First-principles data

1. La2Ge2Se (01-15) (R-3m): r2SCAN+D4 work function 3.11 eV